Simulation summary

Crystal & Symmetry & Case & Functional & Remark & Result \\
\hline
α-Al$_2$O$_3$ & - & $\mathrm{Va_{O}}$-$\mathrm{La_{Al}}$ associate, charge 0, atom: O with 3 Al at 1.83 to 1.92 Å and 1 La at 2.58 Å, 2.6 Å from the defect & r2SCAN ΔSCF & such values missed their lab check & core-level O 1s binding-energy shift (relative to the perfect crystal) -0.68 eV; initial-state part of the O 1s shift (relative to the perfect crystal) -0.54 eV; final-state (screening) part of the O 1s shift (relative to the perfect crystal) -0.14 eV \\
ZrSiO4 & I41/amd & interstitial H next to interstitial H, charge 0, atom: O with 1 Si at 1.63 Å and 2 Zr at 2.16 to 2.25 Å, 2.2 Å from the defect & r2SCAN ΔSCF & such values missed their lab check & core-level O 1s binding-energy shift (relative to the perfect crystal) 0.14 eV; initial-state part of the O 1s shift (relative to the perfect crystal) 0.18 eV; final-state (screening) part of the O 1s shift (relative to the perfect crystal) -0.04 eV \\
HfO2/SiO2 on Si(001) (model 2) & - & O atom (bonded to 2 Si at 1.64 to 1.65 Å with an angle of 133°; 2.6 Å into the amorphous SiO2 from the Si/SiO2 interface at the channel's upper face) in a stack & r2SCAN ΔSCF on HSE06 geometries & atoms' shifts narrowly missed their lab check; one small model of the interface & core-level O 1s binding-energy shift (relative to the mean line inside the amorphous SiO2 on the channel's upper face) -0.23 eV \\
TiN(111)/o-Hf$_{0.5}$Zr$_{0.5}$O$_2$/TiN(111) capacitor with 5.6 excess O atoms/nm² & - & O atom (bonded to 2 Hf at 2.11 to 2.27 Å and 2 Zr at 2.19 to 2.23 Å; 2.6 Å from the defect's centre; 4.1 Å into the orthorhombic Hf0.5Zr0.5O2 from the electrode's outer plane that the polarization points away from) at interstitial H (2.2 Å into the orthorhombic Hf0.5Zr0.5O2 from the electrode's outer plane that the polarization points away from) in a stack & PBEsol ΔSCF on r2SCAN geometries & atoms' shifts narrowly missed their lab check; one small model of the interface; the oxide has a head-to-head domain wall & core-level O 1s binding-energy shift (relative to the same atom without the defect) -0.15 eV; initial-state part of the O 1s shift (relative to the same atom without the defect) -0.15 eV; final-state (screening) part of the O 1s shift (relative to the same atom without the defect) 0.00 eV \\
low-density non-crystalline InGaZnO$_4$ (mass density 4.75 g/cm³) & - & O atom (neighbours Ga at 1.83 Å (which has 4 O), Ga at 1.85 Å (4 O), In at 2.18 Å (5 O), In at 2.40 Å (6 O); 2.96 Å from the defect) at interstitial H (charge -1; as H on metal; nearest metals Ga at 1.6 Å, In at 2.9 Å, Zn at 2.9 Å, In at 3.1 Å and Zn at 3.1 Å) & HSE06 ΔSCF on r2SCAN geometries & not checked against measurements; a learned potential made the glass; the structure isn't a minimum in HSE06; usually not the lowest form at this charge; includes a lasting rearrangement of the glass; without the cell's charged background, about 0.2 eV higher per unit of positive charge & core-level O 1s binding-energy shift (relative to its element's mean in the defect-free film) 0.01 eV \\
clean InP(110) slab & - & O atom (in ClMoO2; bonded to Mo, and to In of the surface; one of 2 alike) of the adsorbed product of the step MoO2Cl2 → MoO2Cl* + Cl*, areal coverage of 0.68 per square nanometer & HSE06 ΔSCF on r2SCAN+rVV10 geometries & not checked against measurements; the product may have lower forms; less sure, as electrons probably drifted into a level that the hole pulls down & core-level O 1s binding-energy shift (relative to O bonded to Mo in gaseous MoO2Cl2) -2.42 eV \\
amorphous Ga-Zn mixed oxide with a molar Ga-to-Zn ratio of 1:1 & - & O atom (of those within 4 Å) whose 1s level changes most at an O vacancy holding one H (charge +1) & HSE06 ΔSCF on r2SCAN geometries & not checked against measurements; a learned potential made the glass; without the cell's charged background, about 0.2 eV higher per unit of positive charge; some sites include a lasting rearrangement of the glass & core-level O 1s binding-energy shift (relative to its element's mean in the defect-free film, mean over 6 sites) 0.36 eV; core-level O 1s binding-energy shift (relative to its element's mean in the defect-free film, lowest of 6 sites) 0.07 eV; core-level O 1s binding-energy shift (relative to its element's mean in the defect-free film, highest of 6 sites) 0.84 eV \\
monoclinic HfO2(001) on amorphous SiO2 & - & O atom (bonded to 1 Si at 1.62 Å and 2 Hf at 2.12 to 2.23 Å; at the interface) in a stack & HSE06 ΔSCF & atoms' shifts narrowly missed their lab check; one small model of the interface & core-level O 1s binding-energy shift (relative to the mean line inside the monoclinic HfO2) 0.64 eV \\
amorphous In2O3 & - & O atom (neighbours In at 2.06 Å (which has 5 O), In at 2.17 Å (5 O), In at 2.23 Å (5 O), In at 2.45 Å (6 O)), defect-free, quenched sample 2 & r2SCAN ΔSCF & not checked against measurements; a learned potential made the glass & core-level O 1s binding-energy shift (relative to its element's mean in the defect-free film) 0.20 eV \\
amorphous HfO$_2$ film on amorphous In$_3$GaZn$_2$O$_8$ & - & O atom (bonded to 1 In at 2.05 Å and 2 Hf at 2.06 to 2.16 Å; 0.3 Å into the amorphous In3GaZn2O8 from the interface) in a stack & PBEsol ΔSCF on HSE06 geometries & atoms' shifts narrowly missed their lab check; one small model of the interface & core-level O 1s binding-energy shift (relative to the mean line inside the amorphous In3GaZn2O8) -0.51 eV; initial-state part of the O 1s shift (relative to the mean line inside the amorphous In3GaZn2O8) -0.62 eV; final-state (screening) part of the O 1s shift (relative to the mean line inside the amorphous In3GaZn2O8) 0.11 eV \\
H/Ru(0001) (1 ML, fcc hollow) & - & O atom (in HO2; bonded to O, and to 2 Ru of the surface) of reacted O2 (turned into HO2 (with H from the slab, on Ru)), areal coverage of 0.99 per square nanometer & PBEsol ΔSCF on r2SCAN+rVV10 geometries & not checked against measurements; other products may be lower & core-level O 1s binding-energy shift (relative to O bonded to 2 H in gaseous H2O, after adding the adsorbate-free surface's work function) -3.35 eV \\
amorphous Ga-Zn oxide (Ga:Zn = 2:1) & - & O atom (neighbours Ga at 1.85 Å (which has 4 O), Ga at 1.87 Å (3 O), Zn at 2.17 Å (6 O); 2.92 Å from the defect) at an O vacancy (charge 0; the missing O was bonded to 2 Ga and 1 Zn; nearest metals Ga at 1.5 Å, Ga at 1.7 Å, Zn at 2.2 Å, Ga at 3.2 Å and Ga at 3.3 Å) & LAK ΔSCF on r2SCAN geometries & not checked against measurements; a learned potential made the glass & core-level O 1s binding-energy shift (relative to its element's mean in the defect-free film) -0.59 eV \\
rutile TiO$_2$ & P4$_2$/mnm & $\mathrm{Va_{Ti}}$, charge -4, atom: O with 2 Ti at 1.82 Å, 2.1 Å from the defect & PBEsol ΔSCF on r2SCAN geometries & such values missed their lab check & core-level O 1s binding-energy shift (relative to the perfect crystal) -0.14 eV \\
amorphous In-Ga mixed oxide with a molar In-to-Ga ratio of 3:1 & - & O atom (neighbours Ga at 1.90 Å (which has 4 O), In at 2.11 Å (5 O), In at 2.25 Å (6 O), In at 2.33 Å (6 O)), quenched structure 3, no defects & HSE06 ΔSCF on r2SCAN geometries & not checked against measurements; a learned potential made the glass & core-level O 1s binding-energy shift (relative to its element's mean in the defect-free film) 0.49 eV \\
amorphous Ga-Zn mixed oxide with a molar Ga-to-Zn ratio of 1:5 & - & O atom (neighbours Ga at 1.82 Å (which has 4 O), Ga at 1.92 Å (4 O), Zn at 2.08 Å (4 O), Zn at 2.30 Å (3 O); 2.85 Å from the defect) at interstitial H (charge -1; as H on metal; nearest metals Zn at 1.6 Å, Zn at 2.7 Å, Zn at 2.8 Å, Zn at 3.0 Å and Zn at 3.2 Å) & HSE06 ΔSCF on r2SCAN geometries & not checked against measurements; a learned potential made the glass; usually not the lowest form at this charge; includes a lasting rearrangement of the glass; without the cell's charged background, about 0.2 eV higher per unit of positive charge & core-level O 1s binding-energy shift (relative to its element's mean in the defect-free film) 0.79 eV \\
baddeleyite (ZrO$_2$) & - & $\mathrm{H_{i}}$-$\mathrm{F_{i}}$ associate, charge 0, atom: O with 1 H at 0.97 Å, 3 Zr at 2.21 to 2.37 Å, 1 F at 2.27 Å and 2 O at 2.51 to 2.69 Å, 1.0 Å from the defect & HSE06 ΔSCF on r2SCAN geometries & such values missed their lab check & core-level O 1s binding-energy shift (relative to the same site in the perfect crystal) 1.91 eV; core-level O 1s binding-energy shift (relative to the mean over O's sites in the perfect crystal) 1.66 eV \\
cassiterite (SnO$_2$) & - & $\mathrm{Zn_{Sn}}$-$\mathrm{Ta_{Sn}}$ associate, charge -1, atom: O with 1 Ta at 1.88 Å, 1 Sn at 2.04 Å and 1 Zn at 2.30 Å, 1.9 Å from the defect & HSE06 ΔSCF on r2SCAN geometries & such values missed their lab check & core-level O 1s binding-energy shift (relative to the perfect crystal) -0.54 eV \\
amorphous In-Ga-Zn oxide (In:Ga:Zn = 2:1:1) & - & O atom (of a hydroxyl; neighbours Zn at 2.04 Å (which has 4 O), Zn at 2.18 Å (4 O), In at 2.18 Å (6 O); H at 0.989 Å; 0.99 Å from the defect) at interstitial H (charge -1; as a hydroxyl; nearest metals In at 2.5 Å, Zn at 2.5 Å, In at 2.6 Å, In at 2.6 Å and Zn at 2.7 Å) & HSE06 ΔSCF on r2SCAN geometries & a learned potential made the glass; metals trap two of the electrons, and in HSE06 such forms are almost never as stable as charge +1; without the cell's charged background, about 0.2 eV higher per unit of positive charge & core-level O 1s binding-energy shift (relative to its element's mean in the defect-free film) 1.46 eV \\
amorphous In-Ga-Zn oxide (In:Ga:Zn = 4:2:3) & - & O atom (neighbours Ga at 1.88 Å (which has 4 O), Zn at 1.97 Å (4 O), Zn at 2.08 Å (4 O), In at 2.18 Å (6 O)), defect-free, quenched sample 5 & LAK ΔSCF on r2SCAN geometries & not checked against measurements; a learned potential made the glass & core-level O 1s binding-energy shift (relative to its element's mean in the defect-free film) 0.36 eV \\
SiO2 on 4H-SiC(1-100) & - & O atom (bonded to 2 Si at 1.69 to 1.70 Å with an angle of 151°; 5.3 Å into the amorphous SiO2 from the interface) in a stack & PBEsol ΔSCF on HSE06 geometries & atoms' shifts narrowly missed their lab check; one small model of the interface & core-level O 1s binding-energy shift (relative to the mean line inside the amorphous SiO2) 0.35 eV; initial-state part of the O 1s shift (relative to the mean line inside the amorphous SiO2) 0.46 eV; final-state (screening) part of the O 1s shift (relative to the mean line inside the amorphous SiO2) -0.11 eV \\
amorphous 1:3:6 indium-gallium-zinc oxide & - & O atom (of a hydroxyl; neighbours Zn at 2.04 Å (which has 5 O), Zn at 2.05 Å (4 O), Ga at 2.11 Å (5 O); H at 0.974 Å; 0.97 Å from the defect) at interstitial H (charge -1; as a hydroxyl; nearest metals Zn at 2.5 Å, Zn at 2.6 Å, Zn at 2.7 Å, Ga at 2.8 Å and Ga at 2.8 Å) & r2SCAN ΔSCF & a learned potential made the glass; metals trap two of the electrons, and in HSE06 such forms are almost never as stable as charge +1; without the cell's charged background, about 0.2 eV higher per unit of positive charge & core-level O 1s binding-energy shift (relative to its element's mean in the defect-free film) 1.47 eV \\
amorphous Ga$_2$O$_3$ (a-Ga$_2$O$_3$) & - & O atom (neighbours Ga at 1.82 Å (which has 4 O), Ga at 1.83 Å (4 O), Ga at 1.85 Å (4 O)), quenched structure 3, no defects & r2SCAN ΔSCF & not checked against measurements; a learned potential made the glass & core-level O 1s binding-energy shift (relative to its element's mean in the defect-free film) 0.46 eV \\
amorphous 3:1:1 indium-gallium-zinc oxide & - & O atom (neighbours In at 2.14 Å (which has 6 O), In at 2.19 Å (6 O), In at 2.21 Å (6 O), In at 2.35 Å (5 O); 3.03 Å from the defect) at interstitial H (charge -1; as H on metal; nearest metals In at 1.7 Å, In at 2.1 Å, In at 3.1 Å, In at 3.5 Å and Ga at 4.0 Å) & HSE06 ΔSCF on r2SCAN geometries & not checked against measurements; a learned potential made the glass; usually not the lowest form at this charge; includes a lasting rearrangement of the glass; without the cell's charged background, about 0.2 eV higher per unit of positive charge & core-level O 1s binding-energy shift (relative to its element's mean in the defect-free film) -0.66 eV \\
HfO$_2$/SiO$_2$/Si$_{0.75}$Ge$_{0.25}$(001) (channel strained to Si) & - & O atom (bonded to 2 Si at 1.61 to 1.65 Å with an angle of 148°; 2.2 Å from the defect's centre; 1.1 Å into the amorphous SiO2 from the Si0.75Ge0.25/SiO2 interface at the channel's upper face) at an O vacancy (charge 0; at the Si0.75Ge0.25/SiO2 interface at the channel's upper face) in a stack & r2SCAN ΔSCF on HSE06 geometries & atoms' shifts narrowly missed their lab check; one small model of the interface; the alloy is an ordered stand-in & core-level O 1s binding-energy shift (relative to the same atom without the defect) -0.09 eV \\